DFT-HSE06 predicts that an O vacancy with added H near the interface of amorphous Al2O3 on β-Ga2O3(-201) (3.1 Å into the amorphous Al2O3 from interface 1) (remark: one site in one model; the passivant doesn't stay bonded at the defect; includes a wider rearrangement of the stack; its depth differs with its charge; this method missed its lab check) has a (+3/+1) trap energy level above the β-Ga2O3 valence band (E_T − E_V) of 3.31 eV. HISS predicts that C on O's site near the interface of amorphous SiO2 on β-Ga2O3(-201) (3.2 Å into the β-Ga2O3 from interface 1) (remark: one site in one model; includes a wider rearrangement of the stack; an unsure charge correction; the same calculation in HSE06 missed its lab check) has a (+4/-2) trap energy level above the β-Ga2O3 valence band (E_T − E_V) of 3.52 eV.